Calculated properties

DFT-PBEsol predicts that CrNi4(001) (I4/m) (5.2 Å slab) has a theoretical VBM–CBM gap of 0.00 eV.
DFT-PBEsol gives Co2ZnSn4(10-11) (R-3m) (7.2 Å slab) a theoretical VBM–CBM gap of 0.00 eV.